Simulation summary

w-aluminum nitride, mercury on the aluminum site, charge 0, spin 1/2, about C3v symmetry, nucleus: Al with 4 N at 1.87 to 1.89 Å, 1.89 Å from the atom with the most spin, mean of 3 alike by HSE → ²⁷Al nuclear quadrupole coupling constant (NQCC) 4.70 MHz, EFG asymmetry parameter η 0.07, local spin population from Voronoi analysis -0.002 electrons, integrated s spin density inside the atomic PAW sphere -0.002 electrons, p-orbital spin population in the atom's PAW sphere -0.004 electrons, d-projected spin magnetization within the atom's PAW sphere 0.003 electrons